compound, space group, case, functional, remark, result
monoclinic ordered TlCl0.6Br0.4, #12, -, HSE06 hybrid DFT, -, E_form -1.02 eV per atom
tetragonal Mg2CuInS4, #121, "(100) facet, slab thickness = 14.0 Å", HSEsol, -, CBM depth below vacuum 3.60 eV
tetragonal Ni2AgSi, #123, "(110) facet, slab thickness = 5.8 Å", DFT-LDA, doubtful: it includes the strain energy of another functional's geometry, surface energy σ 1.77 J m-2
ScAlO3, -, "(010)-oriented slab, about 8 Å thick, orientation given in the ordered crystal's axes, with gallium in place of the outermost scandium", DFT (PBEsol), -, calculated direct band gap 3.118 eV
rhombohedral ZnIrF6, #148, "neutral Cu at an interstitial site (Cu_i), 32 atoms per supercell, pure elements as reference", DFT (PBEsol), -, E_f 0.72 eV
orthorhombic Ta4Cr3, #65, "W atom occupying a Ta lattice site (W_Ta) (15-fold site), 1-in-16 replacement", DFT (PBEsol), -, ΔE_sub 0.36 eV
orthorhombic Ta5NbW6, #71, "(001) facet, slab thickness = 6.8 Å", PET-MAD-S 1.6 (machine-learned potential), -, surface energy σ 3.08 J m-2
MgZn2WN4, I-42m, -, PET-OMat-S (machine-learned potential), without LO-TO splitting, maximum zone-center phonon frequency (no LO-TO splitting) 865 1/cm
KAu2PSe4, I222, -, HSE06 hybrid DFT, -, calculated bandgap 1.80 eV
tetragonal Ru2Al3, #139, "Nb atom occupying a Ru lattice site (Nb_Ru), 1-in-10 replacement", r²SCAN+SOC, -, electronic DOS in a window of about ±0.4 eV centered on the Fermi energy 0.276 states/eV per atom
Cs2LiFeCl6, Fm-3m, "(110) surface, 14.1 Å film", MS-PBEl, not the ground state, CBM depth below vacuum 5.36 eV
CoPt2O6, P-31m, "(11-20) surface, 10.2 Å film", r2SCAN meta-GGA, -, E_vac − E_F 6.50 eV
monoclinic ordered Cd0.5Zn0.5Te0.25S0.75, #8, -, DFT (PBEsol), doubtful: the gap is so narrow that the bands may be inverted, hole effective mass (harmonic mean over directions) 0.290 m_0
orthorhombic Ta5NbMo6, #71, "(001) facet, slab thickness = 13.5 Å", HSE06 hybrid DFT, -, calculated bandgap 0.00 eV
monoclinic Sr3Ag2Ga7, #12, "neutral Ag on the Ga site (Ag_Ga) (site 1 of 3), 36 atoms/cell", r2SCAN meta-GGA, -, electronic DOS in a window of about ±0.4 eV centered on the Fermi energy 0.380 states/eV per atom
MnAl2Ge, -, "(001)-oriented slab, about 8 Å thick, orientation given in the ordered crystal's axes, with gallium in place of the outermost aluminum", r2SCAN meta-GGA, -, electronic DOS in a window of about ±0.2 eV centered on the Fermi energy 0.472 states/eV per atom; spin polarization near the Fermi level -20.61 %; highest spin moment of any atom 3.385 Bohr magnetons